* V_Si near the interface of a pseudomorphic Si0.75Ge0.25 epilayer on Si(001), depth 4.8 Å in Si0.75Ge0.25 from interface 1, 4 Si nearest neighbours: r2SCAN (remark: one site in one model; one charge is only metastable; the defect moves or rebonds away from this site; the same calculation in HSE06 missed its lab check) transition level above valence band of Si0.75Ge0.25 (+2/+1) -0.25 eV
* Si DB backed by three O atoms near the Si0.75Ge0.25(001)/SiO2 interface, Si0.75Ge0.25 strained to Si, 3.6 Å deep in a-SiO2, measured from interface 2: HSE06 (remark: one site in one model; one charge is only metastable; this method missed its lab check) transition level above valence band of Si0.75Ge0.25 (+1/0) -0.17 eV, transition level below conduction band of Si0.75Ge0.25 (+1/0) 1.08 eV, transition level above valence band of amorphous SiO2 (+1/0) 4.01 eV, transition level below conduction band of amorphous SiO2 (+1/0) 3.47 eV, transition level above valence band of Si0.75Ge0.25 (0/-1) 1.60 eV, transition level below conduction band of Si0.75Ge0.25 (0/-1) -0.68 eV
* Si dangling bond (backed by two Ge and one Si) with added S near the interface of HfO2/SiO2 on Si0.75Ge0.25(001) strained to Si, in Si0.75Ge0.25, 0.6 Å from interface 4 (lower (001) face of Si0.75Ge0.25, against SiO2): HISS (remark: one site in one model; one charge is only metastable; a lower structure may be missing; the passivant also bonds to other atoms; the same calculation in HSE06 missed its lab check) transition level above valence band of Si0.75Ge0.25 (+1/-1) -0.01 eV, transition level above valence band of Si0.75Ge0.25 (0/-1) -0.38 eV